DFT results

| crystal | symmetry | system | theory | remark | result | lab value |
|---|---|---|---|---|---|---|
| lead scandium tantalate | Pmm2 | - | DFT-PBE | - | ρ_calc 8.614 g/cm^3; mean distance to the closest neighbouring atom 2.061 Å; a 4.046 Å; unit-cell edge length b 8.197 Å; lattice constant c 4.280 Å; average nearest-neighbor distance at the 12-coordinate Pb site 2.947 Å | - |
| Ge1 Ni4 Si3 | P2_1 | - | PET-OMat-S (machine-learned potential) | doubtful: it relaxed to a cell whose proportions differ from the given one's by over 8% | incompressibility 156 GPa | - |
| hexagonal boron nitride | - | +1.5% biaxial strain in the (0001) plane | HSE06@PBE | - | theoretical band gap E_g 4.68 eV | unstrained BN (hexagonal, P63/mmc): band gap 6.4 eV (approximate) |
| Ag8 K1 Y1 | C2/m | -4.5% biaxial strain in the (001) plane | MACE-MPA-0 (machine-learned potential) | - | V/N 23.0 Å³/atom | - |
| S3 Sn1 Sr1 | R3m | at 3 GPa | HSE06@PBE | - | theoretical band gap E_g 0.78 eV | - |
| A15 Mo3Al | - | - | DFT (LDA) | - | V/N 14.7 Å³/atom | - |
| Ge8 Si7 Sn1 | Cm | +1.2% biaxial strain in the (100) plane | DFT-PBE | doubtful: the gap is so narrow that the bands may be inverted | electron band mass 0.11 m_0 | - |
| GeSi2 | Imm2 | at 1 GPa | DFT (LDA) | without LO-TO splitting | ω_max(Γ) 496 cm⁻¹ | - |